Calculations on tetragonal CsWBr₆ (I4̄m2) with r²SCAN (remark: the magnetic order is undecided) yield a largest atomic magnetic moment of 0.65 μ_B, a μ0M of 0.04 T and an energy of the lowest non-ferromagnetic order relative to the ferromagnetic state of 1 meV per magnetic atom. With r²SCAN, we obtain for a Znᵢ center in hexagonal ScZrN (P6̄m2) (remark: with the framework broken) a binding energy Eb of one inserted Zn atom of -0.35 eV. With G0W0 with the Wannier-Mott model (from r2SCAN), we obtain for BaInAlTe4 (P4/nbm) (remark: with the binding by the Wannier-Mott model) a lowest direct excitonic transition energy from G₀W₀ and the Bethe–Salpeter equation of 2.26 eV. With HSE06 (on a learned potential's structures, which DFT didn't relax again where its forces were small, with any size correction from that potential's own relaxations, and in HSE06's lattice), we obtain for BiTiO3Cl (C2/m) (remark: here with no correction for the supercell's size) a HSE06-calculated migration energy Em of Cu_i along the easiest route of 0.257 eV. Experiment gives KHCO3 (P21/c) a density of 2.17 g/cm³ (kalicinite). With r2SCAN+rVV10, we obtain for kalicinite (KHCO₃) a crystal density of 2.28 g cm⁻³, a signed distance to the hull of all other phases (positive above) of -42 meV per atom and a cohesive energy per atom of 4.92 eV per atom. Calculations on a (100) slab of ε1-Cu₃Ge (Pmmn) (slab: large) with r²SCAN yield a fluorine adsorption energy calculated with the r²SCAN functional of -0.262 eV. With HSE, we obtain for orthorhombic Ba₂SnTe₅ (Pnma) a hole Fermi surface complexity factor (HSE06) of 3.1, a smallest principal hole effective mass (HSE06) of 0.36 m0, a minimum vertical separation between the two highest valence bands near the VBM (HSE06) of 0.00 eV, an assured p-type complexity factor at the HSE06 level of 3.1 and an assured DOS mass md* for holes from HSE06 of 1.17 m0. With PBE0, we obtain for trigonal BaCa₇Mg₄O₁₂ (P3m1) a volume of 12.9 Å3/atom. With r2SCAN+rVV10, we obtain for rhombohedral Ca₄CdSe₅ (R3m) a volume of 33.5 Å3/atom. With r2SCANh, we obtain for monoclinic In₁₅AlSb₁₆ (Cm) a magnetization M of 0.00 Bohr magnetons per atom. Calculations on Cd2MnO4 (Pbam) with r2SCAN+rVV10 yield a formation energy per atom of -1.65 eV per atom. Calculations on triclinic MgMnB₂O₅ (P1̄) with HSE yield a formation energy per atom of -2.52 eV per atom.